Calculated properties

| Crystal | System | Functional | Remark | Reaction energy (each species adsorbed separately) [eV] |
|---|---|---|---|---|
| reaction RuO(dmpd)* → RuO* + dmpd* on Ru(10-15) | dmpd: 2,4-dimethylpentadienyl | optB88-vdW//rev-vdW-DF2 | this method puts whole depositions too far uphill | -0.74 |
| elementary step CHCCC* + * → CHC* + C2* on Mo(110) | - | r2SCAN+rVV10//rev-vdW-DF2 | not checked against measurements | -1.02 |